Calculated properties

1. LuZn11 in Pm-3m, cubic: r²SCAN mean linear thermal expansion at 300 K in the full quasi-harmonic approximation by r2SCAN 19.9 10⁻⁶/K, share of the positive part of the expansion at 300 K that modes with a negative Grüneisen parameter cancel, by r2SCAN 1 %